Formula  Symmetry  Case  Theory  Remark  Effective phonon energy (charge 0, along the 0/-1 configuration coordinate) [meV]  Effective phonon energy (charge -1, along the 0/-1 configuration coordinate) [meV]
wurtzite GaN  P6$_3$mc, #186  Be-Zn pair (Be$_{Ga}$–Zn$_{Ga}$), total magnetization (μB): 0 for q = 0, 1 for q = -1  hybrid DFT (HSE06)  one charge is never the lowest (negative U); one vibration describes it poorly; such values missed their lab check  56  52